Computed values

| Compound | Space group | Case | Method | Result |
|---|---|---|---|---|
| KCu2F5 | C2/c | - | r2SCAN shifted to the HSE06 gap | index of refraction at 589 nm for light polarized 22° from the c-axis 1.47; refractive index n along [010] at λ = 589 nm 1.56; refractive index at 589 nm for light polarized at 59° to a 1.58 |
| rhombohedral BiFe(BO3)2 | R-3 | - | r2SCAN+U | Fe-site μ_spin magnitude (incl. SOC) 4.07 μB |
| tetragonal La2Te | I4/mmm | - | r2SCAN+rVV10 | elastic modulus c11 90.0 GPa; elastic modulus c12 50.6 GPa; elastic modulus c13 36.3 GPa; elastic modulus c33 98.4 GPa; elastic modulus c44 23.7 GPa; elastic modulus c66 52.2 GPa |
| rhombohedral Ti2SbP | R3m | Mössbauer signal from 121Sb nuclei | DFT (r2SCAN) | Sb IS vs. InSb 0.77 mm/s; signed quadrupole coupling constant (QCC) of Sb 2.21 mm/s; antimony electric field gradient (Vzz) -5.04 ×10²¹ V/m²; quadrupole asymmetry parameter for antimony 0.00 |